Computed values

## non-crystalline In-Zn oxide of metal composition In:Zn = 5:1, Zn atom (bonded to 5 O at 1.92 to 2.14 Å), defect-free, quenched sample 7
HSE06 on r2SCAN geometries results
remark: such values missed their lab check; a learned potential made the glass; the sign means little, as η is near 1
electric quadrupole interaction constant C_Q(⁶⁷Zn): -22.9 MHz

## HfZrO4 (space group Pc), Cr on Hf's site, polar orthorhombic phase, Hf and Zr in alternate (001) planes, charge -1, spin 3/2, about C1 symmetry, nucleus: O with 1 Cr at 2.10 Å, 2 Zr at 2.13 to 2.30 Å and 1 Hf at 2.24 Å, 2.1 Å from the atom with the most spin
DD-PBE0 on HSE06 geometries results
isotropic ¹⁷O HFCC: 2.35 MHz
¹⁷O dipolar hyperfine coupling T (A∥ = a_iso + 2T): 0.95 MHz
integrated spin magnetization in the atom's Voronoi volume: 0.007 electrons

## breaking of the Sc-N bond in a cluster model of ScN, ScF₂(H₂O)-NHSc(OH)₂(H₂O), on reaction with HF₂⁻ in the aqueous phase, 3 further explicit waters, etchant at 1 mol/L, a path on which the metal first binds the new group
ωB97M-V/SMD//B3LYP-D4 results
remark: this method missed its lab check; includes the metal's uptake of water; the metal may hold too few waters; forms with a further bridge, which can be much lower, were left out
electronic energy of the post-reactive complex measured from the reactants at infinite separation: -289.3 kJ mol⁻¹

## MeOH adsorbed on bare WC(0001), ending in W, coverage 1.14 per nm², intact
r2SCAN+rVV10 results
remark: this method missed its lab check
adsorbate binding energy Eb (more negative = stronger binding): -1.01 eV

## bare Ru(0001), band of the skeletal bend at N bonded to two C and two Ru (mixed with the rock of CH3 bonded to N; symmetric Ru-N stretch of N bonded to two C and two Ru; the higher in wavenumber of 2 such; one mode per cell) at the reacting site after the step SiMe3* → SiMe2* + Me* (earlier: SiMe3(NMe2) dissociates at its bond to NMe2), 1.0 nm² cell
GGA-PBEsol results
remark: not checked against measurements; the product may have lower forms
per-cell infrared absorption intensity for light polarized normal to the surface: 0.1 km/mol

## non-crystalline Ga-Zn oxide of metal composition Ga:Zn = 2:1, Ga atom (bonded to 3 O; to 4 O without the defect; 1.84 Å from the defect) at an O vacancy (charge 0; the missing O was bonded to 2 Ga and 1 Zn; nearest metals Zn at 1.5 Å, Ga at 1.6 Å, Ga at 1.8 Å, Ga at 3.1 Å and Ga at 3.3 Å)
r²SCAN results
remark: such values missed their lab check; a learned potential made the glass
quadrupole interaction constant C_Q of the ⁷¹Ga nucleus: 21.9 MHz
quadrupole asymmetry parameter η: 0.74

## beta-Si₃N₄, complex formed by substitutional O on the N site and H at an interstitial site, on the N site with 3 Si neighbours at a mean 1.74 Å, net spin 1 μB at charge -1 and 0 μB at charge -2, in a metastable form at charge -1
r²SCAN results
remark: one charge is never the lowest (negative U); it has rearranged away from the named sites; the pair isn't bound at some charges; such energies were too low in their lab check
Franck-Condon photoionization energy for electron release from charge -2: 3.37 eV
vertical emission energy for recombination of a valence band hole with the defect in charge state -2: 1.62 eV

## 4H-SiC, substitutional Al on the C site, on the quasi-cubic site of C, net spin 1 μB at charge +4 and 2 μB at charge +3
DD-r2SCAN results
remark: it has rearranged away from the named sites; the spin is unsure; such values missed their lab check
vertical emission energy for radiative capture of an electron by the defect in charge state +4: 1.98 eV
vertical optical transition energy for hole ionization at q = +4: 1.52 eV

## monoclinic HfO2 (space group P21/c), In on Hf's site next to S on O's site, charge 0, spin 1/2, on the O site with 3 Hf at a mean 2.08 Å, about C1 symmetry, nucleus: Hf with 7 O at 2.07 to 2.24 Å and 1 S at 2.82 Å, 2.82 Å from the atom with the most spin
HSE results
remark: this charge is never the stable one; the isotropic part lacks core polarization
principal component of A(¹⁷⁷Hf) with the smallest absolute value: -11.9 MHz
intermediate-magnitude principal value of the ¹⁷⁷Hf hyperfine tensor: -12.9 MHz
¹⁷⁷Hf A-tensor eigenvalue of largest magnitude: -13.1 MHz

## PtAl2 (space group Fm-3m)
PBEsol + non-self-consistent spin-orbit coupling on rescaled r2SCAN geometries results
remark: not checked against measurements
area-normalised bulk conductance in the ballistic limit ([110] direction, 300 K): 0.857 ×10¹⁵ S/m²

## amorphous In-Ga-Zn-O (In:Ga:Zn = 5:1:6), O atom (neighbours Zn at 1.93 Å (which has 4 O), Zn at 1.94 Å (4 O), Ga at 2.02 Å (5 O), In at 2.25 Å (6 O)), defect-free, quenched sample 6, 1 eV broadening, energy scale calibrated to ZnO's measured peak
r2SCAN with half a core hole results
remark: not checked against measurements; a learned potential made the glass
σ_peak (O K-edge absorption, 1st of 2 peaks): 1.03 Mb
absolute height of the 2nd of 2 peaks in the oxygen K-edge absorption spectrum: 1.08 Mb

## Mo(110) with half a monolayer of O adsorbed at three-fold hollows in a (2×1) pattern, Cl atom (bonded to Ta; Cl-Ta 2.26 Å; one of 2 alike) of intact adsorbed TaCl5, coverage 0.89 per nm²
RPBE ΔSCF on r2SCAN+rVV10 geometries results
remark: not checked against measurements; at best metastable, as a reacted form is lower
ΔEB(Cl 2p3/2) + Φ(adsorbate-free surface), relative to the average over 5 Cl bonded to Ta in gaseous TaCl₅: -2.03 eV

## sapphire (Al₂O₃), Pt at an interstitial site, net spin 0 μB at charge +4 and 1 μB at charge +3
r²SCAN results
remark: the same atoms are lower as another defect; an unsure charge correction; such barriers missed their lab check, and real ones can be far lower
classical activation energy for hole capture at charge +3, from the CC diagram: 0.01 eV
Marcus barrier for hole capture in charge state +3: 0.01 eV

## AlN(0001), with three F for every four top Al atoms, O atom (bonded to H and C, and to Al of the surface; donating an H bond to F) of intact adsorbed acetic acid, coverage 1.00 per nm²
r2SCAN on r2SCAN+rVV10 geometries results
remark: the slab has an unscreened polarization field; a bond of the surface opens
ground-state Bader charge of O: -1.34 e
Q_Bader of O (final state, incl. core-hole charge): -0.82 e
Bader electron gain ΔN of the adsorbate in response to core ionization (overestimates the transferred charge): 0.19

## amorphous In-Ga oxide (In:Ga = 1:5), H atom (neighbours Ga at 1.61 Å (which has 4 O); nearest O at 2.71 and 2.81 Å) at an O vacancy holding one H (charge 0; as H on metal; the missing O was bonded to 1 In and 2 Ga; nearest metals Ga at 1.9 Å, In at 2.2 Å, Ga at 2.3 Å, Ga at 3.1 Å and Ga at 3.5 Å)
r²SCAN results
remark: not checked against measurements; a learned potential made the glass; this form is never the stable one in HSE06
one-third of the trace of the ¹H hyperfine tensor: 3.0 MHz
principal ¹H hyperfine coupling constant of least magnitude: 2.1 MHz
¹H A-tensor principal value (middle by absolute value): 2.2 MHz
¹H A-tensor principal value (largest by absolute value): 4.6 MHz

## gaseous YCl3(OH2), name: aquatrichloroyttrium
binary-encounter-Bethe (BEB) theory on G0W0 levels//ωB97X-D3(BJ) results
remark: not checked against measurements
kiz (Maxwellian, Te = 2 eV): 4e-16 m³/s
kiz (Maxwellian, Te = 3 eV): 3.7e-15 m³/s
kiz (Maxwellian, Te = 5 eV): 2.5e-14 m³/s
kiz (Maxwellian, Te = 10 eV): 1.3e-13 m³/s